Simulation summary

Q: What does r2SCAN+SOC give for a Mg-for-Zn substitution (10-fold site) in Cu2Zn10Zr (#2) (substituted fraction x = 1/20) (remark: doubtful: it includes the strain energy of another functional's geometry)?
A: The substitutional energy is 0.53 eV.

Task: estimate the MACE-MPA-0 (machine-learned potential) result for a Ru-for-Ir substitution (site 2 of 3) in FeIr4P3Y2 (#21) (substituted fraction x = 1/12).
Answer: substitutional energy -0.31 eV